FePt2Pd2Ni3 (P2/m) by PBEsol => DOS near EF (about ±0.4 eV) 1.231 states/eV per atom, spin polarization near EF -49.59 %, GH 96.54 GPa, Hill-averaged Young's modulus 253.7 GPa, largest atomic spin magnetic moment 3.077 Bohr magnetons, polycrystalline Poisson's ratio ν (Hill average) 0.314
MnO2 (Pnnm), neutral F interstitial, 24-atom cell by PBEsol => DOS near EF (about ±0.4 eV) 0.290 states/eV per atom, spin polarization near EF 15.83 %, net μ_spin per cell 0.901 Bohr magnetons, largest atomic spin magnetic moment 2.286 Bohr magnetons
monoclinic Ca₂HfPbO₆(010) (P2₁/c, #14), d_slab = 8.7 Å by HSE06 => mean NN distance 2.084 angstrom, separation of the film's two opposite outermost atomic planes 7.722 angstrom, shortest interatomic contact 1.932 angstrom
cubic TiFe₄In (F4̄3m, #216), Ta_Ti defect, on 1 of 4 sublattice sites by BEEF-vdW (remark: doubtful) => DOS near EF (about ±0.4 eV) 0.778 states/eV per atom, spin polarization near EF -7.10 %, net μ_spin per cell 27.04 Bohr magnetons, largest atomic spin magnetic moment 2.022 Bohr magnetons